First-principles data

Formula, Space group, Case, Functional, Result
Au2HfSc, #139, cell parameters taken from ScHfIr2, PBEsol, mean density of states in a window of roughly ±0.2 eV centred on EF 0.901 states/eV per atom; mean Fermi velocity ⟨vF⟩ 4.695 10⁵ m/s; isotropically averaged Drude plasma energy 6.000 eV; basal-plane Drude plasma energy ħω_p 6.322 eV; unscreened plasma frequency along c 5.299 eV; direction-averaged ρλ 7.345 10⁻¹⁶ Ω m²
Al5N2P2As, #44, -, PBEsol, vt (polycrystal) 4.357 km s⁻¹; Debye temperature from elastic constants 573.4 K